DFT results

Q: What does r2SCAN give for As1 Br1 Mg1 Se2 (space group C2/m)?
A: The mean distance from the As site to its 5 nearest neighbours is 2.733 Å.

Q: What does r2SCAN+D3(BJ) give for As1 S2 (space group C2/m)?
A: The mean distance from the As site to its 5 nearest neighbours is 2.526 Å.